{"compound": "triclinic MgGaAlSe3Te", "space_group": "P1, triclinic", "method": "WC", "theoretical largest gap near E_F [eV]": 1.819, "theoretical ε(lowest unoccupied) − ε(highest occupied) [eV]": 1.819}
{"compound": "monoclinic Pd2AuCu2", "space_group": "C2/m, monoclinic", "system": "(001) surface plane, 12.9 Å thick", "method": "r2SCAN+SOC", "remark": "doubtful: it includes the strain energy of another functional's geometry", "surface energy γ [J/m2]": 1.71}
{"compound": "L12 FePd3", "system": "Cd_Fe defect, site fraction 1/8", "method": "DFT-HSE06", "mean density of states in a window of roughly ±0.4 eV centred on E_F [states/eV per atom]": 0.405, "DOS spin polarization near E_F [%]": -31.61, "total spin moment m_s of the cell [μB]": 33.12, "max. atomic spin moment m_s [μB]": 3.852}
{"compound": "orthorhombic Ti2MoC3", "space_group": "Pnma, orthorhombic", "system": "Sc_Ti defect (site 1 of 2), site fraction 1/16", "method": "DFT-r2SCAN", "mean density of states in a window of roughly ±0.4 eV centred on E_F [states/eV per atom]": 0.307}
{"compound": "Nb2WMo4", "space_group": "R3m", "method": "DFT-r2SCAN", "mean density of states in a window of roughly ±0.4 eV centred on E_F [states/eV per atom]": 0.483}
{"compound": "orthorhombic Li2MgI4", "space_group": "Cmmm, orthorhombic", "system": "I_Mg^0 defect, 42 atoms per supercell", "method": "DFT-HSE06", "theoretical largest gap near E_F [eV]": 2.532, "theoretical ε(lowest unoccupied) − ε(highest occupied) [eV]": 1.279, "total spin moment m_s of the cell [μB]": 3, "max. atomic spin moment m_s [μB]": 1.084}
{"compound": "tetragonal Nb3Cu", "space_group": "P4/nmm, tetragonal", "system": "O_i^0 defect, 32 atoms per supercell", "method": "r2SCAN+rVV10", "mean density of states in a window of roughly ±0.4 eV centred on E_F [states/eV per atom]": 0.721}
{"compound": "Co8NiB2Si4", "space_group": "I-42m", "system": "neutral Co vacancy, 30-atom cell", "method": "DFT-PBEsol", "average nearest-neighbor outward relaxation at the defect site [angstrom]": -0.036, "largest displacement of a host atom [angstrom]": 0.176}
{"compound": "triclinic Ca5In", "space_group": "P-1, triclinic", "method": "DFT-PBEsol", "volume per atom [Å³/atom]": 35.7}
{"compound": "monoclinic SrTiVO5", "space_group": "C2/c, monoclinic", "system": "v_O^0 defect (site 3 of 3), 32 atoms per supercell", "method": "DFT-r2SCAN", "average nearest-neighbor outward relaxation at the defect site [angstrom]": 0.335, "largest displacement of a host atom [angstrom]": 0.347}
{"compound": "hcp Ti", "system": "Ga_Ti defect, x_Ga = 5.56%", "method": "r2SCAN-L", "mean density of states in a window of roughly ±0.4 eV centred on E_F [states/eV per atom]": 1.203}
{"compound": "cubic LiNbOsSn", "space_group": "F-43m, cubic", "method": "DFT-PBEsol", "electron band mass [m0]": 0.36}
{"compound": "orthorhombic Si2CGe", "space_group": "Pmm2, orthorhombic", "method": "DFT-r2SCAN", "mean density of states in a window of roughly ±0.4 eV centred on E_F [states/eV per atom]": 0.088}
{"compound": "trigonal Ge5C", "space_group": "P-3m1, trigonal", "system": "C_i^0 defect, 36 atoms per supercell", "method": "DFT-r2SCAN", "remark": "doubtful: the moment doesn't fit the electron count, so bands are partly filled on this k-mesh", "total spin moment m_s of the cell [μB]": 0.625, "max. atomic spin moment m_s [μB]": 0.318}
{"compound": "Ag8Ga", "space_group": "I4/mmm", "method": "DFT-HSE06", "remark": "doubtful: it includes the strain energy of another functional's geometry", "E_f [eV per atom]": -0.01}
{"compound": "monoclinic Ni3Ge2", "space_group": "P2/c, monoclinic", "system": "Ga_Ge defect (6-fold site), site fraction 1/12", "method": "DFT-r2SCAN", "lattice constant a [angstrom]": 3.797, "unit cell dimension b [angstrom]": 6.673, "c-axis lattice parameter [angstrom]": 4.935, "⟨d⟩ from the doped site to its 6 NNs [angstrom]": 2.420, "relative change in volume per atom [%]": -0.078}
{"compound": "trigonal MgZn5Se4Te2", "space_group": "P31m, trigonal", "system": "(10-10) surface plane, 12.4 Å thick", "method": "DFT-HSE06", "surface energy γ [J/m2]": 0.25}
{"compound": "Cs2GeP2", "space_group": "Ibam", "system": "neutral P vacancy, 30-atom cell", "method": "AM05", "total spin moment m_s of the cell [μB]": 1, "max. atomic spin moment m_s [μB]": 0.277}
{"compound": "perovskite GdCrO3", "method": "PBEsol+DMFT", "remark": "not the ground state", "maximum dynamically screened moment of a d shell in the paramagnetic state [μB]": 2.882, "largest unscreened (instantaneous) d-shell local moment [μB]": 3.031}
{"compound": "tetragonal Sc2InSi2", "space_group": "P4/mbm, tetragonal", "method": "DFT-r2SCAN", "density [g cm⁻³]": 4.627, "average distance from each atom to its closest neighbor [angstrom]": 2.598, "lattice constant a [angstrom]": 6.891, "c-axis lattice parameter [angstrom]": 3.943, "mean interatomic distance between indium and its 4 nearest neighbouring atoms [angstrom]": 2.750}
{"compound": "tetragonal Mg8La", "space_group": "I4/mmm, tetragonal", "system": "(110) surface plane, 20.3 Å thick", "method": "mBEEF", "remark": "doubtful: it includes the strain energy of another functional's geometry", "surface energy γ [J/m2]": 0.79}
{"compound": "CdHg4S5", "space_group": "Cm", "method": "PET-MAD-S 1.6 (machine-learned potential)", "lowest optical phonon frequency at Γ (imaginary shown as negative) [cm-1]": 19.70}
{"compound": "tetragonal MgAgCu2", "space_group": "I-4m2, tetragonal", "method": "MGGAC", "mean density of states in a window of roughly ±0.2 eV centred on E_F [states/eV per atom]": 0.288, "⟨v_F⟩ [10⁵ m/s]": 11.91}
{"compound": "tetragonal MgMn5O8", "space_group": "I-4m2, tetragonal", "system": "Fe_Mn defect (site 1 of 2), site fraction 1/10", "method": "SCAN+rVV10", "remark": "not the ground state", "total spin moment m_s of the cell [μB]": 41, "max. atomic spin moment m_s [μB]": 4.431}
{"compound": "Ti3AlC", "space_group": "R-3m", "system": "Cr substituting for Al, 1 in 7", "method": "DFT-r2SCAN", "substitution energy [eV]": 2.24}
{"compound": "HfTaSSe3", "space_group": "P3m1", "system": "I substituting for S, 1 in 4", "method": "optB88-vdW", "remark": "doubtful: the average over energy may be far from the value at the Fermi level itself, and can even change the other way", "mean density of states in a window of roughly ±0.4 eV centred on E_F [states/eV per atom]": 0.317}
{"compound": "monoclinic TaWSi4", "space_group": "C2/m, monoclinic", "system": "B_i^0 defect, 36 atoms per supercell", "method": "r2SCAN-L", "mean density of states in a window of roughly ±0.4 eV centred on E_F [states/eV per atom]": 0.209}
{"compound": "gamma-ZrH", "system": "(101) surface plane, 8.1 Å thick", "method": "DFT (LDA)", "mean density of states in a window of roughly ±0.2 eV centred on E_F [states/eV per atom]": 0.824}
{"compound": "orthorhombic Na3LiPo4Se4S4", "space_group": "C222, orthorhombic", "method": "AM05", "mean density of states in a window of roughly ±0.4 eV centred on E_F [states/eV per atom]": 0.230}
{"compound": "monoclinic Sr2ZnNBi", "space_group": "P2_1/m, monoclinic", "system": "(010) surface plane, 4.2 Å thick", "method": "DFT-r2SCAN", "electron affinity [eV]": 1.93}
{"compound": "Ca5ZnIn4", "system": "film, in (110) orientation,, ~8 Å thick, outermost In replaced by Cd", "method": "DFT-PBEsol", "theoretical bandgap energy [eV]": 0.00}
{"compound": "Fe5WSi4", "system": "film, in (110) orientation,, film thickness ~8 Å, plane indexed on the ordered lattice, Cr replacing the outermost Fe atoms", "method": "BEEF-vdW", "mean density of states in a window of roughly ±0.2 eV centred on E_F [states/eV per atom]": 0.814, "DOS spin polarization near E_F [%]": -3.41, "max. atomic spin moment m_s [μB]": 2.014}